Computed values

Calculations on the band of the antisymmetric deformation of CH3 bonded to C (mixed with the bend of CH bonded to two C and Ru; 3 modes per cell) at the reacting site before the step O-H* + O-Ru(EtCp)* → (O)2Ru* + EtCpH (earlier: Ru(EtCp)(dmpd) binds at O-H and loses dmpd as Hdmpd; dmpd = 2,4-dimethylpentadienyl) on amorphous SiO₂ surface with 4.1 OH groups per nm² (1.5 nm² cell) with rev-vdW-DF2 (remark: not checked against measurements; one small patch, and a learned potential made the glass) yield an infrared intensity (per cell, field normal to the surface) of 0.7 km/mol.